## amorphous In-Ga-Zn oxide (In:Ga:Zn = 1:3:2), Ga atom (bonded to 5 O; 3.69 Å from the defect) at an O vacancy holding one H (charge +1; as H on metal; the missing O was bonded to 1 In, 1 Ga and 1 Zn; nearest metals Zn at 1.7 Å, Ga at 2.0 Å, In at 2.6 Å, Ga at 3.1 Å and Ga at 3.2 Å)
r2SCAN results
remark: such values missed their lab check; a learned potential made the glass
⁷¹Ga C_Q: -28.6 MHz
EFG tensor asymmetry: 0.08

## gas-phase dissociation BeMe2 → BeMe + CH3
CCSD(T)//ωB97X-D3(BJ) results
remark: not checked against measurements
dissociation energy at 0 K: 4.00 eV

## adsorbed SiH4 on Ni–Si-terminated NiSi(010) (lattice constants ordered b < a < c)
optB88-vdW//rev-vdW-DF2 results
remark: the same calculation in rev-vdW-DF2 missed its lab check on binding energies; some starts fell apart, so it may be short-lived
ΔG_ads (harmonic approximation, 200 °C, 10 Pa): 0.45 eV
ΔG_ads (harmonic approximation, 300 °C, 10 Pa): 0.69 eV
ΔG_ads (harmonic approximation, 400 °C, 10 Pa): 0.92 eV

## single Pd adatom on a free-standing pristine 1T-PtS2 monolayer, where it lands
r²SCAN+rVV10 results
Pd Bader charge: 0.26 e
Pd magnetic moment (Hirshfeld): 0.00 μ_B
net spin magnetization: 0 μ_B
d_min(Pd–S): 2.43 Å
d_min(Pd–Pt): 2.78 Å

## clean (100)-oriented MgO surface, C atom (bonded to 3 H and Al; one of 2 alike) of intact adsorbed AlMe3, coverage 0.71 per nm²
HSE06 ΔSCF on r²SCAN+rVV10 geometries results
remark: its lab check passed, but had no case like this
C 1s binding energy (referenced to the vacuum level of the adsorbate-free surface, calibrated to one measured line): 287.79 eV

## H interstitial in low-density amorphous InGaZnO4 (4.75 g/cm³), mean over sites
HISS results
remark: a learned potential made the glass; not checked against measurements; some of its traps are shallow in r2SCAN, and may ionise in a larger cell
(+/−) defect level below the bottom of the conduction band: -0.08 eV
position of the +1/-1 charge-state transition below the conduction band bottom, once each charge state has taken any downhill hop: -0.07 eV

## β-PbF2 (111) facet, reaction Pb* + 2 F* + CH3OH(g) → Pb vacancy + PbF(OCH3)(g) + HF(g) at a top Pb atom (originally bonded to 7 F), 1.35 nm² cell
HSE06-D3(BJ)//r²SCAN+rVV10 results
remark: r2SCAN+rVV10 missed its lab check on which materials etch; the vacancy's form may be peculiar to r2SCAN+rVV10
ΔE_overall per atom removed: 3.63 eV

## formation of Mo(CH3NCH2)(N(CH3)2)3* and H* from Mo(N(CH3)2)4* on the (110) surface of Mo with Si preadsorbed at an areal density of 11.4 nm⁻², 1.75 nm² cell
harmonic transition-state theory on r²SCAN+rVV10//rev-vdW-DF2 results
remark: the same calculation in rev-vdW-DF2 missed its lab check on clean surfaces' barriers; may be too fast, as any rise to the separated fragments isn't counted
log₁₀ of the surface reaction probability per collision from the gas phase at 300 °C: 0.0

## rhombohedral YOF (R-3m), Mg on Y's site
r2SCAN results
Mg–F nearest-neighbour bond length for charge +2: 2.00 Å
displacement of Mg from the lattice site in charge state +2: 0.58 Å
Mg–O nearest-neighbour bond length for charge +1: 2.01 Å
displacement of Mg from the lattice site in charge state +1: 0.49 Å

## C–O bond scission of adsorbed CO to C* and O* on Pt(111)
RPBE//rev-vdW-DF2 results
ETS − EIS, with the adsorbed reactant as initial state: 3.86 eV
energy of the activated complex relative to the reactant in the gas phase: 2.45 eV

## C dangling bond (backed by three Si) with added NH2 near the interface of SiO2 on the polar faces of 4H-SiC, 0.9 Å into the 4H-SiC from interface 2, the C face, (000-1), of 4H-SiC against SiO2
HISS results
remark: one site in one model; shallow levels aren't counted; a lower structure may be missing
thermodynamically stable charge state with EF at the 4H-SiC valence band maximum: 1 e
stable charge state at the CBM of 4H-SiC: 0.00 e

## the reaction SiH3F* → SiH2F* + H* on Si-terminated tetragonal MoSi2(112)
harmonic transition-state theory on optB88-vdW//rev-vdW-DF2 results
remark: the same calculation in rev-vdW-DF2 missed its lab check on barriers
decadic logarithm of the forward rate coefficient in s⁻¹ at 200 °C: 8.1
decadic logarithm of the forward rate coefficient in s⁻¹ at 300 °C: 8.7
decadic logarithm of the forward rate coefficient in s⁻¹ at 400 °C: 9.1
log10 of the reverse rate constant in s⁻¹ at 300 °C, per site at unit coverages: 0.6
log₁₀ of the surface reaction probability per collision from the gas phase at 300 °C: -3.5

## V2B3 (Cmcm), r2SCAN structure, axes c < a < b
HSE06 + Boltzmann transport with a constant mean free path results
remark: not checked against measurements
transverse orbital magnetoresistance Δρ/ρ at Bλ = 100 T nm (averaged over three axes): 2.0 %
transverse orbital magnetoresistance Δρ/ρ at Bλ = 1000 T nm (averaged over three axes): 47 %
orbital contribution to the longitudinal magnetoresistance at Bλ = 100 T nm, averaged over x, y and z: 1.2 %
orbital contribution to the longitudinal magnetoresistance at Bλ = 1000 T nm, averaged over x, y and z: 19 %

## rearranged form of amorphous Al2O3 with F, after replacing 3.6 O per nm² by 2 F each, removal of one surface atom as AlF3(g), 1.11 nm² cell
r²SCAN+rVV10 results
remark: not checked against measurements; a rebuilt layer, which a real surface needn't reach; an upper bound; one patch of a glass that a learned potential made
removal energy at the easiest site found, with any ligands taken from the surface: 3.34 eV

## alpha-quartz SiO2 (P3221), As on Si's site next to interstitial O, in its lowest form at each charge
HSE06 results
remark: the supercell may bias an open shell's anisotropy; not checked against measurements
rate of change of formation energy with (001) in-plane biaxial tensile strain at charge 0: -37 meV/%
dE_f/dε for uniaxial stress ∥ [100] (ε > 0 in tension, q = 0, min. over orientations): -25 meV/%
strain derivative of the defect formation energy for uniaxial stress along [100] (tensile strain positive), charge state 0, maximum over defect orientations: -7 meV/%

## gas-phase reaction CH2Cl2 → CH2Cl + Cl
PBE0-D3(BJ) results
length of the C-Cl bond to the dissociating ligand before dissociation: 1.763 Å
total WMBO to the leaving ligand: 1.01
relaxed force constant of the cleaved bond, before cleavage: 303 N/m
net charge on the dissociating ligand in the undissociated reactant from Bader analysis: -0.23 e
electronic bond dissociation energy without fragment relaxation: 367 kJ/mol

## gas-phase dissociative ionization e⁻ + SiHMe(OEt)2 → SiMe(OEt)2 + H⁺ + 2 e⁻
ωB97M-V//ωB97X-D3(BJ) results
remark: not checked against measurements
0 K thermochemical limit for the reaction: 17.56 eV

## gas-phase ion-pair process e⁻ + AsO2(OH) → AsO2⁺ + OH⁻ + e⁻
CCSD(T)//ωB97X-D3(BJ) results
remark: not checked against measurements
0 K thermochemical limit for the reaction: 12.16 eV

## gas-phase ligand exchange MoCp(CO)2(NO) + AlH3 → MoH(CO)2(NO) + AlH2Cp
ωB97M-V//ωB97X-D3(BJ) results
Eckart transmission coefficient for the highest-energy transition state at 100 °C: 1
Eckart transmission coefficient for the highest-energy transition state at 200 °C: 1
Eckart transmission coefficient for the highest-energy transition state at 300 °C: 1
Eckart transmission coefficient for the highest-energy transition state at 400 °C: 1

## diamond cubic elemental silicon, Ga_Si–V_Si pair, net spin 1 μB at charge 0 and 2 μB at charge -1
HISS results
remark: the spin is unsure
generalized coordinate change ΔQ, charge states 0/-1: 3.18 amu^½ Å
max. atomic displacement, 0/-1: 0.23 Å

## gas-phase reaction WCl2(OiPr)4 → WCl2(OiPr)3 + OiPr
ωB97M(2)//PBE0-D3(BJ) results
remark: not checked against measurements
ΔH_diss(298 K) of the bond: 338.0 kJ/mol

## the aqueous conversion of [Ru(C7H3NO4)(H2O)3]⁺ (distorted octahedral, doublet, ligand bound by 2 carboxyl O and 1 ring N) to [Ru(C7H4NO4)(OH)(H2O)3]⁺ (octahedral, doublet, ligand bound by 1 carboxyl O and 1 ring N, protonated at carboxyl O), balanced by liquid water; ligand, in any protonation state: dipicolinate
LC-ωPBE-D3(BJ)/SMD//B3LYP-D4 with no outer waters results
remark: not checked against measurements
change in standard Gibbs free energy at 25 °C: 37.0 kJ/mol

## hafnium zirconate (Pc, monoclinic), C_O center, polar orthorhombic phase, Hf and Zr in alternate (001) planes, charge +3, spin 1/2, on the O site with 2 Hf and 2 Zr at a mean 2.19 Å, about C1 symmetry, nucleus: Zr with 6 O at 2.06 to 2.19 Å and 1 C at 2.32 Å, 2.32 Å from the atom with the most spin
PBEsol on HSE06 geometries results
remark: the isotropic part lacks core polarization
b(⁹¹Zr) (axial hf coupling, A∥ = a + 2b): -5.71 MHz

## cubic strontium titanium trioxide, Mo_Ti center
r2SCAN results
remark: the spin is unsure
number of unpaired electrons (q = +2): 0.0
number of unpaired electrons (q = +1): 1
number of unpaired electrons (q = 0): 2
number of unpaired electrons (q = -1): 3
μ_Mo in the PAW sphere at defect charge state q = 0: 1.30 μ_B
μ_Mo in the PAW sphere at defect charge state q = -1: 1.83 μ_B